PET-OMAD-S (machine-learned potential) run on KAlSe₂ (I4/mcm) finished: frequency of the lowest Γ-point optical mode (negative values denote imaginary frequencies) = 80.85 cm^-1, isotropic average of the lattice thermal conductivity tensor at 300 K = 2.610 W/mK, phonon thermal conductivity κph in the plane normal to c at 300 K = 1.105 W/mK, lattice thermal conductivity parallel to c (300 K) = 5.620 W/mK, lattice thermal conductivity (κxx + κyy + κzz)/3 at 300 K with one isotope per element = 2.662 W/mK
r²SCAN run on 211 MAX phase Ta₂AlC, under biaxial strain of +2.4% in the (10-10) plane finished: density of states within about 0.2 eV of the Fermi energy = 0.318 states/eV per atom, elastic strain energy = 18.87 meV per atom, mean in-plane normal stress in the tension-positive convention = 8.711 GPa
HSE06 run on Ga₃AsSb₂ (P3m1) finished: density of states within about 0.2 eV of the Fermi energy = 0.018 states/eV per atom
PBEsol run on Cd₃Mg₂STe₄ (Imm2) finished: effective mass of electrons = 0.12 m₀
HSE06 run on AgGa₃ (P4/mmm) finished: incompressibility = 64 GPa
PBEsol run on Ga₃AlN₂P₂ (P3m1), +0.75% [11-20] uniaxial strain finished: density of states within about 0.2 eV of the Fermi energy = 0.089 states/eV per atom, elastic strain energy = 0.316 meV per atom, uniaxial stress (tension positive) = 0.922 GPa
r2SCAN-L run on MgCd₃SeTe₃ (Cm) finished: mean atomic volume = 33.3 Å³ per atom
PBEsol+SOC run on FrCsAgTlCl6 (F-43m) finished: incompressibility = 33 GPa
r²SCAN run on Ti2CuAl (Amm2), on the lattice of Sc2CuAl finished: density of states within about 0.2 eV of the Fermi energy = 1.315 states/eV per atom, average vF = 2.099 10⁵ m/s, polarization-averaged intraband plasma energy = 3.143 eV, directionally averaged resistivity–mean free path product = 12.04 10⁻¹⁶ Ω m²
r²SCAN run on Co₈RhPt (P4/m) finished: theoretical density = 10.85 g/cm³, ⟨dNN⟩ = 2.499 Å, lattice parameter a = 5.738 Å, unit-cell edge length c = 3.577 Å, mean Pt–neighbor distance (12 nearest neighbors) = 2.579 Å, mean Rh–neighbor distance (12 nearest neighbors) = 2.556 Å
PBEsol run on MgZn3O4 (P-43m), at 4 GPa finished: mean atomic volume = 11.5 Å³ per atom
LDA run on InScO₂ (R-3m) finished: incompressibility = 131 GPa
HSE06 run on InAl₃P₂SbAs (Amm2), at a pressure of 4.5 GPa finished: calculated min. direct gap = 0.727 eV
SG4 run on Mg₂ScCu₃ (P4/mmm) finished: incompressibility = 80 GPa
r²SCAN run on MgGeN₂ (R3m), +0.5% [0001] uniaxial strain finished: elastic strain energy = 0.233 meV per atom, uniaxial stress (tension positive) = 1.476 GPa
PET-OMAD-S (machine-learned potential) run on NbW₅Mo₂ (I4/mmm) finished: incompressibility = 268 GPa